Simulation summary

Calculations on TaV₂PtN (P4/mmm) with r2SCAN meta-GGA yield an imaginary part of the interband dielectric function at 3 eV of 15 and an imaginary part of the interband dielectric function at 5 eV of 9.3. With r2SCAN shifted to the HSE06 gap, we obtain for Y₂GeMoO₈ (I-4) an index of refraction at 589 nm for light polarized perpendicular to the c-axis of 2.17 and a refractive index at 589 nm for light polarized along c of 2.06. With r2SCAN meta-GGA, we obtain for Cr23C6-type Ni₂₁Al₂B₆ a 3d-projected electron count per Ni site in the occupied bands of 8.8, a Ni 3d-band center vs. EF (occupied states) of -2.19 eV, a 3p-projected electron count per Al site in the occupied bands of 2.5, an Al 3p-band center vs. EF (occupied states) of -3.98 eV, a 2p-projected electron count per B site in the occupied bands of 2.8 and a B 2p-band center vs. EF (occupied states) of -4.82 eV. With r2SCAN meta-GGA, we obtain for ScNi₄Sb (F-43m) an ε′(633 nm) of 7.5 and an imaginary part of the dielectric function at 633 nm of 35. With r2SCAN meta-GGA, we obtain for Sr2Ir4InSb3 (P-4m2) a ρ × λ (worst axis) of 60.7 ×10⁻¹⁶ Ω m². With r2SCAN meta-GGA, we obtain for HfTiCoNi (F-43m) a volume-specific absorption cross-section σ_abs/V of a small sphere in H₂O (400–700 nm) of 14 μm²/μm³ and a volume-specific absorption cross-section σ_abs/V of a small sphere in H₂O (700–1350 nm) of 6.9 μm²/μm³. Calculations on Cs₂YbBr₄ (I4/mmm) with r2SCAN shifted to the HSE06 gap+SOC yield a n∞ of 1.69, a high-frequency dielectric constant of 2.86, a refractive index at 589 nm of 1.75, a Δn (long-wavelength limit) of 0.026, a refractive-index anisotropy at 589 nm of 0.053 and a direct absorption onset at α = 1 μm⁻¹ of 2.60 eV. With r2SCAN meta-GGA, we obtain for TaIrGa (P-62m) a volume of 15.4 A^3/atom. Calculations on Sb₂(SO₄)₃ (R-3) with r2SCAN meta-GGA (remark: elastically unstable) yield an elastic modulus c11 of 26.7 GPa, an elastic modulus c12 of 25.2 GPa, an elastic modulus c13 of 4.5 GPa, an elastic modulus c33 of 15.6 GPa, an elastic modulus c44 of 5.1 GPa and an elastic modulus c14 of -2.9 GPa. Calculations on Pd₈Sb₂Se (C2/m) with r2SCAN meta-GGA yield a ⟨ε2^inter⟩ (800–2500 nm) of 40. With r2SCAN meta-GGA, we obtain for VNi₂Pt₂ (C2/m) a magnitude of the V spin magnetic moment with spin-orbit coupling of 0.25 Bohr magnetons, a magnitude of the Ni spin magnetic moment with spin-orbit coupling of 0.45 Bohr magnetons and a net spin magnetisation including spin-orbit coupling of 0.71 μB per formula unit. With r2SCAN meta-GGA, we obtain for Rb₂Au₂Pb (C2/c) a volume of 33.3 A^3/atom. With r2SCAN meta-GGA, we obtain for Y₃Ni₄Ga₄ (Immm) a total magnetic moment per atom of 0.04 Bohr magnetons per atom. Calculations on YAuS2 (R-3m) with r2SCAN+rVV10 shifted to the HSE06 gap yield a n∞ of 2.35, a high-frequency dielectric constant of 5.53, a refractive index at 589 nm of 2.48, a Δn (long-wavelength limit) of 0.306, a refractive-index anisotropy at 589 nm of 0.345 and a reciprocal dispersive power of 13. With r2SCAN meta-GGA, we obtain for CsRbTl₂F₄ (P2/m) a formation energy per atom of -2.33 eV atom⁻¹. With r2SCAN+rVV10, we obtain for TlMgPuBr₆ (P-31c) a total magnetic moment per atom of 0.56 Bohr magnetons per atom. With r2SCAN meta-GGA, we obtain for AgCuF₃ (P6₃/mmc) a m* of holes parallel to the (001) plane of 8.9 m_0 and an effective mass of holes in the c direction of 5.8 m_0. Calculations on CaPd₆Au₆ (Immm) with r2SCAN meta-GGA yield a volume-specific absorption cross-section σ_abs/V of a small sphere in H₂O (400–700 nm) of 21 μm²/μm³ and a volume-specific absorption cross-section σ_abs/V of a small sphere in H₂O (700–1350 nm) of 5.8 μm²/μm³. Calculations on Sr₃Ge₂Si₂ (C2/m) with r2SCAN meta-GGA yield a ⟨ε2^inter⟩ (800–2500 nm) of 16. Calculations on IrZnGa₂ (Cmcm) with r2SCAN meta-GGA yield a computed band gap with SOC of 0.00 eV. With r2SCAN+rVV10, we obtain for Ba₆OSe₃S₂ (C2/m) an elastic modulus c44 of 29.8 GPa, an elastic modulus c55 of 22.1 GPa, an elastic modulus c66 of 19.7 GPa, an elastic modulus c15 of 9.3 GPa, an elastic modulus c25 of -3.8 GPa and an elastic modulus c35 of -4.6 GPa. With r2SCAN meta-GGA, we obtain for Ba2Cu2O5 (Pbam) a formation energy per atom of -1.68 eV atom⁻¹. With r2SCAN+rVV10, we obtain for Y₆SnSb₂Te₃ (C2/m) a Fermi-level density of states g(EF) in the presence of SOC of 0.32 per eV per atom. With r2SCAN+rVV10, we obtain for Na₅AgI₆ (C2/m) a formation energy per atom of -1.26 eV atom⁻¹. Calculations on RhPd₂PtGe₂ (Pmc2₁) with r2SCAN meta-GGA yield a ρ × λ (worst axis) of 49.0 ×10⁻¹⁶ Ω m². Calculations on Ag5Zn2In2 (P-1) with r2SCAN meta-GGA yield a volume of 17.9 A^3/atom. Calculations on Rb₃Pr₂AcTe₆ (C2/m) with r2SCAN+rVV10 yield an electron effective mass along the b axis of 0.44 m_0, an electron effective mass me* at 4° from a of 0.46 m_0 and a conduction-band effective mass at 4° from the normal to the (001) plane of 0.71 m_0. With r2SCAN meta-GGA, we obtain for CsUVO₆ (P2₁/c) a 3d-projected electron count per V site in the occupied bands of 2.9, a VBM-referenced center of mass of the occupied V 3d partial DOS of -3.25 eV, a 2p-projected electron count per O site in the occupied bands of 4.6 and a VBM-referenced center of mass of the occupied O 2p partial DOS of -2.20 eV. Calculations on Li₂HgNiF₆ (P2₁/c) with r2SCAN+U yield an electron effective mass along the b axis of 0.68 m_0, an electron effective mass me* at 10° from a of 0.69 m_0 and a conduction-band effective mass at 10° from the normal to the (001) plane of 0.76 m_0. Calculations on Zn₂(O₂)F₄ (C2/m) with r2SCAN+rVV10 yield a computed Eg of 2.67 eV. With r2SCAN+U, we obtain for MnPtSbO₆ (Pc) a site-averaged Mn spin moment (incl. induced contributions) of 4 Bohr magnetons. With r2SCAN meta-GGA, we obtain for Ga₇AlO₁₂ (P-1) a B0 of 185 GPa.